Computed values

Calculations on a neutral Al interstitial in Al4P3As in R3m (48-atom cell) with DFT (PBEsol) yield a maximum change in position of a host atom of 0.190 Å.
With DFT (PBEsol), we obtain for a neutral F interstitial in NaLiAl2Se4 in C222_1 (periodic cell with 32 atoms) a maximum change in position of a host atom of 0.967 Å.